Calculated properties

formula	symmetry	theory	remark	formation energy per atom [eV atom⁻¹]
Al$_{5}$CoNbTi	P4/mmm, tetragonal	LDA	doubtful: it includes the strain energy of another functional's geometry	-0.3
RuLa$_{2}$Ba	R3m, rhombohedral	PBEsol	-	-0.1
Zn$_{2}$FeY$_{3}$	P4/mmm, tetragonal	HSE06	doubtful: the cell isn't fully relaxed	-0.2
Nb5Pt	C2/m	LDA	doubtful: it includes the strain energy of another functional's geometry	-0.2